Compound  Symmetry  Functional  Remark  net spin moment [μ_B/atom]
K2Pb2(SO4)3  I213  r²SCAN  -  0.00
Zr3BeSi3  Cmcm  r²SCAN  -  0.00
SnZnK$_2$O$_4$  I$\bar{4}$, #82  HSE  -  0.00
ScSm2Si2  P4/mbm, #127  r²SCAN  4f moments left out  0.11
K2InCr2HfSe8  C2/m  r²SCAN  -  0.00
CdAl2SnN4  Pc  r2SCAN+rVV10  -  0.00
CuNa$_2$SbS$_4$  I$\bar{4}$, #82  HSE  -  0.00
SiO$_2$  P2/c, #13  r2SCAN+rVV10  -  0.00
ZrTi7O16  C2/m  r²SCAN  -  0.00
B17PN18  P3m1  HSE06+D3  -  0.00
Ba3NiP2  Pnma  r2SCAN+rVV10  -  0.00
Ca6Zr7Tc(BO3)14  P1  r²SCAN  the magnetic order is undecided  0.01
HfGe  Pnma, #62  r²SCAN  -  0.00
VAgCs$_2$S$_4$  Fddd, #70  r²SCAN  -  0.00
GaFe$_4$B$_4$  Immm, #71  r²SCAN  -  0.78
Sc$_8$Cs$_6$O$_{15}$  C2/m, #12  DFT-LDA  -  0.00
Li$_2$GeSe$_3$  Cmc2$_1$, #36  r²SCAN  -  0.00
Ta$_2$Ti$_2$Al$_3$La$_4$Ba$_2$CsO$_{22}$  P2$_1$/c, #14  r²SCAN  -  0.00
Bi$_2$Pd  Fm$\bar{3}$m, #225  r²SCAN  -  0.00
Ga$_3$PdNi$_2$  Cmmm, #65  r²SCAN  -  0.00
iridarsenite (IrAs$_2$)  P2$_1$/c, #14  r²SCAN  -  0.00
In$_4$Rb$_2$Se$_7$  P31c, #159  r2SCAN+rVV10  -  0.00
SnHf$_3$  P6$_3$/mmc, #194  GGA-PBEsol  -  0.00
Cu$_2$Ba$_2$Te  R$\bar{3}$m, #166  GGA-PBEsol  -  0.00
Cd3SiO4F2  P21/m  HSE  -  0.00
ordered CoGe$_{0.75}$Si$_{0.25}$  R3, #146  r²SCAN  -  0.00
Th$_4$N$_5$H  P2/m, #10  r²SCAN  -  0.00
orthorhombic Ca2Si  Pnma  r²SCAN  -  0.00
CoIr3Ga4  Im-3m  r²SCAN  the magnetic order is undecided  0.08
K$_2$S  P$\bar{6}$, #174  r2SCAN+rVV10  -  0.00
AlRuReSi$_2$  P3m1, #156  r²SCAN  -  0.00
Pd$_6$ErNaO$_8$  Pm$\bar{3}$, #200  r²SCAN  4f moments left out  0.00